| Compound | Symmetry | Method | Result |
|---|---|---|---|
| ordered PbGe₀.₂₅Sn₀.₇₅ | Cmm2 | rev-vdW-DF2 | electronic DOS in a window of about ±0.2 eV centered on the Fermi energy 0.213 states/eV per atom |
| YZn₂Al | Amm2 | r2SCAN+SOC | electronic DOS in a window of about ±0.2 eV centered on the Fermi energy 0.317 states/eV per atom |
| LaGeAl | P-6m2 | PBEsol | electronic DOS in a window of about ±0.2 eV centered on the Fermi energy 0.212 states/eV per atom; ⟨v_F⟩ 3.726 10⁵ m/s; direction-averaged resistivity scaling figure of merit (ρ_0λ) 59.94 10⁻¹⁶ Ω m²; ρ_0λ within the basal plane 58.34 10⁻¹⁶ Ω m²; c-axis resistivity–mean free path product 63.43 10⁻¹⁶ Ω m² |
| Ba₂N₂I | C2/c | HSE06 | electronic DOS in a window of about ±0.2 eV centered on the Fermi energy 0.168 states/eV per atom |